DFT-PBEsol gives PdCuNiSn₂ [P3m1, no. 156] a formation enthalpy of -0.22 eV atom⁻¹. DFT (r2SCAN) gives ScZrZn₄Ga₂ [P-6m2, no. 187] a formation enthalpy of -0.27 eV atom⁻¹. DFT-PBEsol predicts that SrAgRhH₆ [F-43m, no. 216] has a formation enthalpy of -0.35 eV atom⁻¹. DFT-PBEsol gives Si₄CGe₃ [Amm2, no. 38] a formation enthalpy of 0.24 eV atom⁻¹. r2SCAN+SOC gives MgTiAuPt [F-43m, no. 216] a formation enthalpy of -0.70 eV atom⁻¹. DFT-PBEsol gives Ag2HgSnS2TeSe [Cm] a formation enthalpy of -0.19 eV atom⁻¹. rVV10 gives HfPtSSe₃ [P3m1, no. 156] a formation enthalpy of -0.91 eV atom⁻¹. r2SCAN-L predicts that Cu₃Al [I4/mmm, no. 139] has a formation enthalpy of -0.18 eV atom⁻¹. When Cu3Al (phase not stated) is measured, the formation enthalpy is -16.8 kcal/mol (298 K). DFT (LDA) predicts that OsTeSe [Pmn2₁, no. 31] (remark: doubtful: it includes the strain energy of another functional's geometry) has a formation enthalpy of -0.14 eV atom⁻¹. r2SCAN+D3(BJ) predicts that YAlB [Cmcm] has a formation enthalpy of -0.31 eV atom⁻¹. r2SCAN-L predicts that Sn₂As₂STe₄ [P-3m1, no. 164] (remark: doubtful: it includes the strain energy of another functional's geometry) has a formation enthalpy of -0.12 eV atom⁻¹. DFT (LDA) predicts that Li₃InAl₂Se₆ [I-4, no. 82] (remark: doubtful: it includes the strain energy of another functional's geometry) has a formation enthalpy of -1.00 eV atom⁻¹. r2SCAN-L gives Hf₆Al₃CN₂ [C2/m, no. 12] (remark: doubtful: it includes the strain energy of another functional's geometry) a formation enthalpy of -0.99 eV atom⁻¹. PET-OMat-S (machine-learned potential) predicts that ZrNiGe half-Heusler has a formation enthalpy of -0.77 eV atom⁻¹. mBEEF gives La₄Rh₄AgAu [C2/m, no. 12] (remark: doubtful: it includes the strain energy of another functional's geometry) a formation enthalpy of -0.76 eV atom⁻¹. MS2 predicts that InAlGa₂S₆ [Cm, no. 8] (remark: doubtful: it includes the strain energy of another functional's geometry) has a formation enthalpy of -0.79 eV atom⁻¹. DFT-PBEsol predicts that PtPd₂Al [Fmmm, no. 69] has a formation enthalpy of -0.68 eV atom⁻¹. hybrid DFT (HSE06) gives ZnZr₂Sn [I4/mmm, no. 139] a formation enthalpy of -0.44 eV atom⁻¹. TM predicts that CsNaCd₂P₂ [P-3m1, no. 164] (remark: doubtful: it relaxed to a cell whose proportions differ from the given one's by over 8%) has a formation enthalpy of -0.29 eV atom⁻¹. mBEEF predicts that Hf3TaSe6Te2 [P2/m] (remark: doubtful: it includes the strain energy of another functional's geometry) has a formation enthalpy of -1.09 eV atom⁻¹. DFT (r2SCAN) gives In3AlN3As [Pmm2] a formation enthalpy of -0.22 eV atom⁻¹. DFT (r2SCAN) predicts that Na₃CuAgAuC₆ [Cm, no. 8] has a formation enthalpy of 0.22 eV atom⁻¹. hybrid DFT (HSE06) predicts that Mg₃Hg₂Se₃Te₂ [Cm, no. 8] has a formation enthalpy of -0.87 eV atom⁻¹. MACE-MPA-0 (machine-learned potential) gives CdTiSeO₆ [P312, no. 149] a formation enthalpy of -1.67 eV atom⁻¹. hybrid DFT (HSE06) predicts that Hf₂Ir₆C [Fm-3m, no. 225] (remark: doubtful: it includes the strain energy of another functional's geometry) has a formation enthalpy of -0.79 eV atom⁻¹. PET-OMAD-S (machine-learned potential) gives GaAl₂P₃ [Immm, no. 71] a formation enthalpy of -0.26 eV atom⁻¹. DFT (r2SCAN) predicts that CsK₂Br₃ [Immm, no. 71] has a formation enthalpy of -2.07 eV atom⁻¹. r2SCAN+SOC gives SrCa₃Zn₆Ga₂ [R3m, no. 160] a formation enthalpy of -0.31 eV atom⁻¹. MACE-MPA-0 (machine-learned potential) predicts that indium antimonate (InSbO₄) [Cmcm, no. 63] has a formation enthalpy of -1.46 eV atom⁻¹. DFT-PBEsol gives YNaOS [R-3m, no. 166] a formation enthalpy of -2.35 eV atom⁻¹. rev-vdW-DF2 predicts that NbMo₃S₈ [R3m, no. 160] (remark: doubtful: it includes the strain energy of another functional's geometry) has a formation enthalpy of -1.10 eV atom⁻¹. DFT (r2SCAN) gives NiPd₃In₂ [P-3m1, no. 164] a formation enthalpy of -0.38 eV atom⁻¹.